Simulation summary

r2SCAN meta-GGA gives Ge in place of Si at the interface of TiSi(001) on Si(111) (1.95×10¹⁴ per cm²) (remark: the contact is strongly strained; an idealized interface; this method failed its lab check) an energy on the substitutional site in the interior of Si relative to the main interface site of 0.09 eV, a relative energy ΔE (Si site, Si atomic layer 6, main interface site = 0) of 0.09 eV, a relative energy (Si site in the 3rd Si atomic layer vs. main interface site) of 0.09 eV, a substitutional impurity energy in the second atomic plane of silicon, referenced to the principal interface site of 0.09 eV, an energy with respect to the main interfacial site when replacing Si in the first atomic layer of silicon of 0.00 eV and a total energy with the impurity replacing Si in the first atomic layer of TiSi minus that with it at the main interface site of 0.02 eV. r2SCAN meta-GGA gives Ga-doped Sc<sub>3</sub>Si<sub>5</sub>(11-20)/Si(001) interface (Ga on Si site) (1.12×10¹⁴ atoms/cm²) (remark: a lone dopant may differ; an idealized interface; this method failed its lab check) a dopant energy on the Si sublattice deep inside Sc<sub>3</sub>Si<sub>5</sub>, relative to the primary interface site of 0.11 eV. r2SCAN meta-GGA predicts that interstitial Li at the Ge/Si(001) interface (1.69×10¹⁴ atoms/cm²) has an energy difference, interstitial in the Si interior minus principal interface site of 0.00 eV, a ΔE (interface interstitial minus main interface site) of 0.00 eV and an energy difference, interstitial in the Ge interior minus principal interface site of 0.10 eV. HSE06 hybrid DFT predicts that Ir in place of Ti at the interface of C49-TiSi2(131) on Si(111) (1.3×10¹⁴ per cm²) (remark: another sort of site lies lower; an idealized interface; the same calculation in r2SCAN failed its lab check) has an energy with respect to the main interfacial site when replacing Si in the first atomic layer of silicon of -0.33 eV, an energy difference between the substitutional Ti site in the first atomic layer of C49-TiSi<sub>2</sub> and the main interface site (former minus latter) of 0.00 eV and an E(X_Ti, bulk C49-TiSi<sub>2</sub>) − E(main interface site) of 2.44 eV. r2SCAN meta-GGA gives P in place of Ge at the interface of TiGe2(010) on Ge(001) (1.24×10¹⁴ per cm²) (remark: the contact is strongly strained; an idealized interface; this method failed its lab check) an energy on the substitutional site in the interior of Ge relative to the main interface site of 1.45 eV, a relative energy (Ge site in the 7th atomic layer of Ge vs. main interface site) of 1.22 eV, a relative energy (Ge site in the 3rd Ge atomic layer vs. main interface site) of 0.62 eV, an energy with respect to the main interfacial site when replacing Ge in the first atomic layer of germanium of 0.37 eV, a total energy with the impurity replacing Ge in the first atomic layer of TiGe<sub>2</sub> minus that with it at the main interface site of 0.00 eV and a ΔE (substituting for Ge in TiGe<sub>2</sub> atomic layer 2, relative to the main interface site) of 0.10 eV. r2SCAN meta-GGA predicts that Bi_Si at the C49-TiSi<sub>2</sub>(131)/Si(111) interface (1.3×10¹⁴ atoms/cm²) (remark: an idealized interface; this method failed its lab check) has an energy on the substitutional site in the interior of Si relative to the main interface site of 1.20 eV, a relative energy ΔE (Si site, Si atomic layer 6, main interface site = 0) of 0.98 eV, a relative energy (Si site in the 3rd Si atomic layer vs. main interface site) of 0.00 eV, a substitutional impurity energy in the second atomic plane of silicon, referenced to the principal interface site of 0.19 eV, an energy with respect to the main interfacial site when replacing Si in the first atomic layer of silicon of 0.00 eV and an E(X_Si, bulk C49-TiSi<sub>2</sub>) − E(main interface site) of 2.42 eV. HSE06 hybrid DFT predicts that substitutional Al on the Ge or Si site at the SiO<sub>2</sub>/Si<sub>0.5</sub>Ge<sub>0.5</sub>(001) heterointerface (1.62×10¹⁴ atoms/cm²) (remark: energies inside the insulator are largely the cost of charging the slab; an idealized interface; this method failed its lab check) has a dopant energy on the Si sublattice deep inside Si<sub>0.5</sub>Ge<sub>0.5</sub>, relative to the primary interface site of 0.93 eV and a total energy with the impurity replacing Si in the first atomic layer of Si<sub>0.5</sub>Ge<sub>0.5</sub> minus that with it at the main interface site of 0.00 eV. r2SCAN meta-GGA gives a substitutional Bi impurity (Ge or Si site) at the Si<sub>0.75</sub>Ge<sub>0.25</sub>-on-Si(001) interface (1.69×10¹⁴ atoms/cm²) (remark: the alloy is an ordered stand-in) an energy on the substitutional site in the interior of Si relative to the main interface site of 0.04 eV, a relative energy ΔE (Si site, Si atomic layer 6, main interface site = 0) of 0.04 eV, a relative energy (Si site in the 3rd Si atomic layer vs. main interface site) of 0.02 eV, a substitutional impurity energy in the second atomic plane of silicon, referenced to the principal interface site of 0.02 eV, an energy with respect to the main interfacial site when replacing Si in the first atomic layer of silicon of 0.06 eV and a total energy with the impurity replacing Si in the first atomic layer of Si<sub>0.75</sub>Ge<sub>0.25</sub> minus that with it at the main interface site of 0.04 eV.